DFT results

When P at the N position (P<sub>N</sub>) in monoclinic Al<sub>7</sub>ScN<sub>8</sub> (Cm) (ordered compound, not a random alloy, Wyckoff site 2a, 4 × Al at d<sub>avg</sub> = 1.94 Å) is calculated with DD-RSH-CAM (remark: an unsure finite-size correction), the trap level E<sub>t</sub> − E<sub>v</sub> (+2/+6) is 1.23 eV and the trap depth E<sub>c</sub> − E<sub>t</sub> (+2/+6) is 4.79 eV.
We ran DD-RSH-CAM on Pt at the Si position (Pt<sub>Si</sub>) in 4H-carborundum (site 2b, first coordination shell 4 × C, average site–C distance 1.89 Å) (remark: spin-orbit coupling matters here, and is left out; less sure for a partly filled d or f shell) and found that its trap level E<sub>t</sub> − E<sub>v</sub> (+1/+2) is 0.76 eV, its trap depth E<sub>c</sub> − E<sub>t</sub> (+1/+2) is 2.58 eV, its trap level E<sub>t</sub> − E<sub>v</sub> (0/+1) is 1.28 eV, its trap depth E<sub>c</sub> − E<sub>t</sub> (0/+1) is 2.05 eV, its trap level E<sub>t</sub> − E<sub>v</sub> (−1/0) is 1.80 eV and its trap depth E<sub>c</sub> − E<sub>t</sub> (−1/0) is 1.53 eV.
We ran r²SCAN on the Sc–vacancy complex (Sc<sub>Ga</sub>–v<sub>N</sub>) in gallium mononitride (total magnetic moment 1 μB for q = 0 and 2 μB for q = -1) (remark: the spin is unsure; one charge would lose its carrier to a band; this method missed its lab check) and found that its trap level E<sub>t</sub> − E<sub>v</sub> (−1/0) is 2.50 eV and its trap depth E<sub>c</sub> − E<sub>t</sub> (−1/0) is -0.13 eV.
When N on S's site in free-standing monolayer WS2 (2H) under 2% biaxial tension is calculated with dielectric-dependent range-separated hybrid r2SCAN (remark: such values missed their lab check), the trap level E<sub>t</sub> − E<sub>v</sub> (0/+1) is 0.22 eV, the trap depth E<sub>c</sub> − E<sub>t</sub> (0/+1) is 2.20 eV, the defect level ε(+1/0) with respect to the vacuum level is -6.10 eV, the trap level E<sub>t</sub> − E<sub>v</sub> (−1/0) is 1.23 eV, the trap depth E<sub>c</sub> − E<sub>t</sub> (−1/0) is 1.19 eV and the defect level ε(0/-1) with respect to the vacuum level is -5.09 eV.
When NH-substituted 1T-HfS<sub>2</sub> single layer, NH on the S sublattice, free-standing is calculated with HSE06 (remark: the defect holds the carrier little better than the perfect sheet does; such values missed their lab check), the trap level E<sub>t</sub> − E<sub>v</sub> (0/+2) is -0.31 eV, the trap depth E<sub>c</sub> − E<sub>t</sub> (0/+2) is 2.49 eV and the defect level ε(+2/0) with respect to the vacuum level is -7.37 eV.
We ran HSE06 on the cross-layer V_Se–Mo_Se complex in freestanding single-layer 2H-MoSe<sub>2</sub> (remark: the defect holds the carrier little better than the perfect sheet does; such values missed their lab check) and found that its trap level E<sub>t</sub> − E<sub>v</sub> (−2/−1) is 2.28 eV, its trap depth E<sub>c</sub> − E<sub>t</sub> (−2/−1) is -0.30 eV and its defect level ε(-1/-2) with respect to the vacuum level is -3.45 eV.
We ran r²SCAN on nitrogen substituting for oxygen in amorphous gallium zinc oxide with Ga:Zn = 1:1 (O site originally coordinated by two Ga at 1.84 and 1.86 Å and one Zn at 1.94 Å) (remark: a learned potential made the glass; not checked against measurements, and a related check on crystals missed; one site in one model) and found that its trap level E<sub>t</sub> − E<sub>v</sub> (−1/+1) is 0.48 eV.
When Ru at the Al position (Ru<sub>Al</sub>) in aluminium nitride (lowest-energy configuration for each charge state) is calculated with r²SCAN (remark: the spin is unsure; not checked against measurements), the trap level E<sub>t</sub> − E<sub>v</sub> (−1/0) is 3.04 eV, the pressure derivative of the (0/-1) level position above the valence-band maximum is 12 meV/GPa and the pressure coefficient of the energy separation from the (0/-1) level up to the CBM is 30 meV/GPa.
When Mo on S's site in free-standing monolayer MoSSe (Janus 2H) is calculated with dielectric-dependent range-separated hybrid r2SCAN (remark: such values missed their lab check), the trap level E<sub>t</sub> − E<sub>v</sub> (0/+1) is 0.86 eV, the trap depth E<sub>c</sub> − E<sub>t</sub> (0/+1) is 1.74 eV, the defect level ε(+1/0) with respect to the vacuum level is -5.48 eV, the trap level E<sub>t</sub> − E<sub>v</sub> (−1/0) is 1.78 eV, the trap depth E<sub>c</sub> − E<sub>t</sub> (−1/0) is 0.81 eV and the defect level ε(0/-1) with respect to the vacuum level is -4.55 eV.
When the Ti interstitial (Ti<sub>i</sub>) in monoclinic zirconium(IV) oxide is calculated with HSE06 (remark: a lower state may be missing; less sure for a partly filled d or f shell; a charge may not be stable; the host's gap may be too narrow; this method missed its lab check), the trap level E<sub>t</sub> − E<sub>v</sub> (0/+1) is 4.67 eV, the trap depth E<sub>c</sub> − E<sub>t</sub> (0/+1) is 0.60 eV, the trap level E<sub>t</sub> − E<sub>v</sub> (−1/0) is 4.75 eV, the trap depth E<sub>c</sub> − E<sub>t</sub> (−1/0) is 0.51 eV, the trap level E<sub>t</sub> − E<sub>v</sub> (−2/−1) is 5.14 eV and the trap depth E<sub>c</sub> − E<sub>t</sub> (−2/−1) is 0.12 eV.
When Ge on Sn's site in free-standing monolayer SnO is calculated with r2SCAN+rVV10 (remark: one charge is never the lowest in HSE06 (negative U); such values missed their lab check), the trap level E<sub>t</sub> − E<sub>v</sub> (0/+1) is 0.08 eV, the trap depth E<sub>c</sub> − E<sub>t</sub> (0/+1) is 3.33 eV and the defect level ε(+1/0) with respect to the vacuum level is -5.77 eV.
When the C–H complex (C<sub>i</sub>–H<sub>i</sub>) in elemental silicon (total magnetic moment 1 μB for q = 0 and 0 μB for q = -1) is calculated with HISS (remark: this method missed its lab check), the trap level E<sub>t</sub> − E<sub>v</sub> (−1/0) is 1.40 eV and the trap depth E<sub>c</sub> − E<sub>t</sub> (−1/0) is 0.02 eV.
We ran r2SCAN+rVV10 with HSE06 band edges + a hydrogenic model with r2SCAN's band mass on Li on In's site in zinc-blende InAs (F-43m) (remark: spin-orbit coupling matters here, and is left out; this method missed its lab check) and found that its trap level E<sub>t</sub> − E<sub>v</sub> (−1/0) is 0.02 eV, its trap depth E<sub>c</sub> − E<sub>t</sub> (−1/0) is 0.40 eV, its trap level E<sub>t</sub> − E<sub>v</sub> (−2/−1) is 0.09 eV and its trap depth E<sub>c</sub> − E<sub>t</sub> (−2/−1) is 0.33 eV.
We ran dielectric-dependent range-separated hybrid r2SCAN on H adatom on freestanding monolayer 1T-ZrSe<sub>2</sub> (remark: depends on the cell's size; the same atoms are lower as another defect; such values missed their lab check) and found that its trap level E<sub>t</sub> − E<sub>v</sub> (−1/0) is 1.36 eV, its trap depth E<sub>c</sub> − E<sub>t</sub> (−1/0) is 0.46 eV and its defect level ε(0/-1) with respect to the vacuum level is -5.14 eV.
We ran r2SCAN+rVV10 with HSE06 band edges on C at the As position (C<sub>As</sub>) in monoclinic diarsenic triselenide (4e site, 3-fold Se coordination, ⟨d⟩ = 2.42 Å) (remark: this method missed its lab check) and found that its trap level E<sub>t</sub> − E<sub>v</sub> (0/+1) is 0.56 eV, its trap depth E<sub>c</sub> − E<sub>t</sub> (0/+1) is 1.43 eV, its trap level E<sub>t</sub> − E<sub>v</sub> (−1/0) is 1.41 eV and its trap depth E<sub>c</sub> − E<sub>t</sub> (−1/0) is 0.59 eV.
When Al adatom on freestanding monolayer 1T-SnSe<sub>2</sub> is calculated with HSE06 (remark: a shallow level, mostly set by the cell's size; depends on the cell's size; such values missed their lab check), the trap level E<sub>t</sub> − E<sub>v</sub> (0/+1) is 1.15 eV, the trap depth E<sub>c</sub> − E<sub>t</sub> (0/+1) is 0.37 eV and the defect level ε(+1/0) with respect to the vacuum level is -5.43 eV.
When Cl at the Se position (Cl<sub>Se</sub>) in zinc monoselenide is calculated with HSE06 + a hydrogenic model with r2SCAN's band mass (remark: the host's gap may be too narrow; this method missed its lab check), the trap level E<sub>t</sub> − E<sub>v</sub> (0/+1) is 2.40 eV and the trap depth E<sub>c</sub> − E<sub>t</sub> (0/+1) is 0.02 eV. In the lab, ZnSe (F-43m) shows a defect level below the conduction band of 26.9 meV (for Cl, donor) and a defect level below the conduction band of 26.9 meV (for Cl, shallow donor).
We ran DD-RSH-CAM on the Si interstitial (Si<sub>i</sub>) in gallium monophosphide (remark: a lower state may be missing; the guest may have taken a host atom's site; this method missed its lab check) and found that its trap level E<sub>t</sub> − E<sub>v</sub> (0/+2) is 1.32 eV and its trap depth E<sub>c</sub> − E<sub>t</sub> (0/+2) is 0.99 eV.
We ran r²SCAN on Li at the Zn position (Li<sub>Zn</sub>) in zinc monoxide (lowest-energy configuration for each charge state) (remark: not checked against measurements) and found that its trap level E<sub>t</sub> − E<sub>v</sub> (−1/0) is 0.17 eV, its pressure derivative of the (0/-1) level position above the valence-band maximum is 2 meV/GPa and its pressure coefficient of the energy separation from the (0/-1) level up to the CBM is 8 meV/GPa. When ZnO (P63mc) is measured, the defect level above the valence band is 700 meV (for Li, deep acceptor, from zero-phonon energy via Huang-Rhys analysis, photoluminescence).
We ran DD-RSH-CAM on Cr at the Al position (Cr<sub>Al</sub>) in CuAu-I AlGaAs<sub>2</sub> (ordered phase of the alloy) (remark: less sure for a partly filled d or f shell; this method missed its lab check) and found that its trap level E<sub>t</sub> − E<sub>v</sub> (0/+1) is 0.13 eV, its trap depth E<sub>c</sub> − E<sub>t</sub> (0/+1) is 1.90 eV, its trap level E<sub>t</sub> − E<sub>v</sub> (−1/0) is 0.63 eV and its trap depth E<sub>c</sub> − E<sub>t</sub> (−1/0) is 1.40 eV.
We ran r²SCAN on nitrogen substituting for oxygen in amorphous indium zinc oxide with In:Zn = 1:5 (on a fourfold-coordinated O site with Zn neighbors at 1.94, 1.96, 1.96 and 2.03 Å in the defect-free host) (remark: a learned potential made the glass; not checked against measurements, and a related check on crystals missed; one site in one model) and found that its trap level E<sub>t</sub> − E<sub>v</sub> (−1/+1) is 0.46 eV.
We ran r²SCAN on a-InGaZnO (In:Ga:Zn = 2:1:3) with one O atom replaced by N (O site originally coordinated by two Zn at 1.85 and 2.10 Å and one In at 2.15 Å) (remark: a learned potential made the glass; not checked against measurements, and a related check on crystals missed; one site in one model) and found that its trap level E<sub>t</sub> − E<sub>v</sub> (−1/+1) is 0.56 eV.
We ran r²SCAN on N on O's site in amorphous In-Ga-Zn oxide (In:Ga:Zn = 3:1:2) (mean over sites) (remark: a learned potential made the glass; not checked against measurements, and a related check on crystals missed) and found that its trap level E<sub>t</sub> − E<sub>v</sub> (−1/+1) is 0.69 eV.
When B on Zr's site in HfZrO4 (Cmmm) is calculated with HSE06 (remark: the host's gap may be too narrow; not checked against measurements), the trap level E<sub>t</sub> − E<sub>v</sub> (−1/+3) is 1.09 eV and the trap depth E<sub>c</sub> − E<sub>t</sub> (−1/+3) is 4.23 eV.
When the in-layer Hf interstitial defect in free-standing ML 1T-HfSe<sub>2</sub> is calculated with r2SCAN+rVV10 (remark: such values missed their lab check), the trap level E<sub>t</sub> − E<sub>v</sub> (+1/+2) is 0.55 eV, the trap depth E<sub>c</sub> − E<sub>t</sub> (+1/+2) is 0.40 eV and the defect level ε(+2/+1) with respect to the vacuum level is -5.34 eV.
When P on Se's site in 2H-WSe2 (P63/mmc) is calculated with r2SCAN+rVV10 with HSE06 band edges + a hydrogenic model with r2SCAN's band mass (remark: this method missed its lab check), the trap level E<sub>t</sub> − E<sub>v</sub> (−1/0) is 0.09 eV and the trap depth E<sub>c</sub> − E<sub>t</sub> (−1/0) is 1.41 eV.
We ran r2SCAN+rVV10 + spin-orbit coupling on a vacancy of S beside a vacancy of S in the same plane in free-standing monolayer 1T-SnS2 (remark: the same atoms are lower as another defect; such values missed their lab check) and found that its trap level E<sub>t</sub> − E<sub>v</sub> (0/+1) is 1.22 eV, its trap depth E<sub>c</sub> − E<sub>t</sub> (0/+1) is 0.73 eV, its defect level ε(+1/0) with respect to the vacuum level is -5.89 eV, its trap level E<sub>t</sub> − E<sub>v</sub> (−1/0) is 2.11 eV, its trap depth E<sub>c</sub> − E<sub>t</sub> (−1/0) is -0.16 eV and its defect level ε(0/-1) with respect to the vacuum level is -5.00 eV.
When Se at the O position (Se<sub>O</sub>) in orthorhombic hafnium(IV) oxide (Pca2<sub>1</sub>) (at the 4a Wyckoff position with 3 Hf + 1 O neighbours, average distance 2.21 Å) is calculated with r2SCAN with HSE06 band edges (remark: an unsure finite-size correction; the host's gap may be too narrow), the trap level E<sub>t</sub> − E<sub>v</sub> (+2/+4) is 1.30 eV and the trap depth E<sub>c</sub> − E<sub>t</sub> (+2/+4) is 4.78 eV.
When Ir at the Si position (Ir<sub>Si</sub>) in orthorhombic disilicon dinitride oxide (Cmc2<sub>1</sub>) is calculated with r2SCAN with HSE06 band edges (remark: spin-orbit coupling matters here, and is left out; less sure for a partly filled d or f shell; the host's gap may be too narrow), the trap level E<sub>t</sub> − E<sub>v</sub> (0/+1) is 2.12 eV, the trap depth E<sub>c</sub> − E<sub>t</sub> (0/+1) is 4.49 eV, the trap level E<sub>t</sub> − E<sub>v</sub> (−1/0) is 3.49 eV, the trap depth E<sub>c</sub> − E<sub>t</sub> (−1/0) is 3.13 eV, the trap level E<sub>t</sub> − E<sub>v</sub> (−2/−1) is 4.38 eV and the trap depth E<sub>c</sub> − E<sub>t</sub> (−2/−1) is 2.23 eV.
When the O_Cl substitutional defect in freestanding single-layer β-ZrNCl is calculated with HSE06 (remark: a charge is only barely stable; such values missed their lab check), the trap level E<sub>t</sub> − E<sub>v</sub> (+1/+2) is 0.09 eV, the trap depth E<sub>c</sub> − E<sub>t</sub> (+1/+2) is 2.80 eV and the defect level ε(+2/+1) with respect to the vacuum level is -7.34 eV.
We ran DD-r2SCAN on Mn at the La position (Mn<sub>La</sub>) in hexagonal lanthanum sesquioxide (P-3m1) (net magnetization 3 μB (q = +1), 4 μB (q = 0), metastable geometry for q = +1) (remark: one charge is never the lowest (negative U); may be a broken-symmetry spin state; the host itself traps this carrier about as well) and found that its trap level E<sub>t</sub> − E<sub>v</sub> (0/+1) is 1.18 eV and its trap depth E<sub>c</sub> − E<sub>t</sub> (0/+1) is 4.86 eV.
When interstitial Au in α-Si3N4 (P31c) is calculated with HSE06 (remark: a lower state may be missing; spin-orbit coupling matters here, and is left out; less sure for a partly filled d or f shell; the host's gap may be too narrow; this method missed its lab check), the trap level E<sub>t</sub> − E<sub>v</sub> (0/+1) is 3.63 eV, the trap depth E<sub>c</sub> − E<sub>t</sub> (0/+1) is 2.50 eV, the trap level E<sub>t</sub> − E<sub>v</sub> (−1/0) is 3.89 eV and the trap depth E<sub>c</sub> − E<sub>t</sub> (−1/0) is 2.24 eV.